Computed values

Compound	Symmetry	System	Functional	Surface energy [J/m²]
Ge19Sb4I4	P-43n	(211) surface	r²SCAN	0.62
LiY3Te4 (0001)	R-3m	-	r²SCAN+rVV10	0.35
YCu2Ge2 (112)	I4/mmm	-	GGA-PBEsol	1.37
TbSbO4	P-1	(102) surface	r²SCAN	1.32
MnPt2 (116)	I4_1/amd	-	r²SCAN	1.76
KSr2BiO5 (101)	Immm	-	r²SCAN	0.74
Fe5B6 (101)	Cmmm	-	r²SCAN	1.95
W3Ni2N (110)	P4_132	non-spin-polarized	r²SCAN	2.95
Y3BC3 (110)	P4/mmm	-	r²SCAN	1.12
LiSnI3 (150)	Cmc2_1	-	r²SCAN	0.10
Pb4Hf3TiO12	Pm	(010) surface	r²SCAN	1.27
BaTi2O5	Pnma	(100) surface	r²SCAN	0.80
Zn2SiSe4 (123)	I-4	-	r²SCAN+rVV10	0.73
Ca3PdSi3 (010)	Cmcm	-	r²SCAN	0.89
Ta3Te2 (001)	I4/mmm	-	r²SCAN+D4	0.19
RbCuO2 (100)	Cmcm	-	r²SCAN+U	0.27